DFT results

Task: estimate the MACE-MPA-0 (machine-learned potential) result for P substituting for O in RuO2 [P42/mnm] (1 in 16).
Answer: substitution energy 2.12 eV

Q: What does DFT-PBEsol give for GaSc2N3 (10-10) [P-3m1] (8.2 Å thick layer) (remark: doubtful: it includes the strain energy of another functional's geometry)?
A: The γ_surf is 2.78 J/m2.

Q: What does DFT-HSE06 give for ordered CsGaBr1.5Cl1.5 (110) [Fmm2] (11.3 Å thick layer)?
A: The E_vac − E_VBM is 6.04 eV.

Q: What does PBE+D3(BJ) give for WSeTe [P63mc]?
A: The calculated bandgap is 0.69 eV.

Task: estimate the DFT-PBEsol result for Al3As2Sb (11-20) [P3m1] (4.1 Å thick layer).
Answer: calculated bandgap 1.69 eV

Q: What does DFT-PBE give for HfSn2 [P6222] (remark: doubtful: it includes the strain energy of another functional's geometry)?
A: The heat of formation is -0.21 eV per atom.

Q: What does DFT-r2SCAN give for Co2Al (11-20) [P-3m1] (7.9 Å thick layer)?
A: The net magnetization is 0.88 μB per atom.

Q: What does RPBE give for Bi2Pd (100) [I4/mmm] (6.7 Å thick layer)?
A: The electronic density of states near the Fermi level (within about 0.2 eV) is 0.519 states/eV per atom.